First-principles data

With PBEsol, we obtain for Al2SeSTe (space group Cc) a lowest optical phonon at the zone centre (negative if imaginary) of 49.29 cm⁻¹, a mean electronic relative permittivity of 6.155 and a long-wavelength refractive index (mean over directions) of 2.481.